Simulation summary

| Formula | Case | Functional | Remark | Result |
|---|---|---|---|---|
| bare amorphous InGaZnO4 | C atom (bonded to H and 2 C; one of 5 alike) of intact adsorbed aniline, coverage 0.86 per nm² | PBEsol ΔSCF on r2SCAN+rVV10 geometries | not checked against measurements; one small patch, and a learned potential made the glass | core-level C 1s binding-energy shift (relative to C bonded to H and 2 C in gaseous aniline, 1.39 and 1.40 Å from its heavy neighbours) 0.84 eV |
| pristine Cu(111) | C atom (bonded to H, C and N; 4.3 Å above the adsorbate-free surface's top heavy atom) of intact adsorbed imidazole, at a coverage of 1.14/nm² | RPBE ΔSCF on r2SCAN+rVV10 geometries | not checked against measurements; the hole is probably overscreened in this small cell; a charge-transfer final state, so the main line may lie higher | core-level C 1s binding-energy shift (relative to C bonded to H, C and N in gaseous imidazole, 1.37 and 1.37 Å from its heavy neighbours, after adding the adsorbate-free surface's work function) -0.38 eV |